Formula & Space group & Case & Functional & Mean IS (vs. CaSnO$_3$ or SnO$_2$) [mm/s] \\
\hline
Ba2In5Sn3 & Ibam & 119Sn Mössbauer spectrum & r2SCAN meta-GGA & 2.17 \\
CaScSn$_2$ & Amm2 & 119Sn Mössbauer spectroscopy & r2SCAN meta-GGA & 1.96 \\
Ca$_2$RhCuSn$_4$ & Amm2 & 119Sn Mössbauer spectroscopy & r2SCAN meta-GGA & 2.05 \\
BaMgSn$_2$ & Pnma & 119Sn Mössbauer spectroscopy & r2SCAN meta-GGA & 2.05 \\
InSn$_4$Te$_5$ & R$\bar{3}$m & 119Sn Mössbauer spectroscopy & r2SCAN+rVV10 & 3.40 \\
LaMgSn$_6$ & P4/mmm & 119Sn Mössbauer spectroscopy & r2SCAN meta-GGA & 2.61 \\
IrPt3Sn4 & P2/m & 119Sn Mössbauer spectrum & r2SCAN meta-GGA & 1.70 \\
Sn$_3$Bi$_2$Sb$_6$ & R$\bar{3}$m & 119Sn Mössbauer spectroscopy & r2SCAN+rVV10 & 2.84 \\
CaPtSn2 & P21/m & 119Sn Mössbauer spectrum & r2SCAN meta-GGA & 1.83 \\
Ca$_4$Sn$_5$Ge$_2$ & P2/m & 119Sn Mössbauer spectroscopy & r2SCAN meta-GGA & 2.29 \\
Eu2RhIrSn4 & Amm2 & 119Sn Mössbauer spectrum & r2SCAN meta-GGA & 1.83 \\
Sr$_2$Pd$_3$AlSn$_4$ & P$\bar{4}$m2 & 119Sn Mössbauer spectroscopy & r2SCAN meta-GGA & 1.83 \\